GeSiSb2Cl2 (space group Pmm2)
functional: r²SCAN+D3(BJ)
calculated band gap: 0.00 eV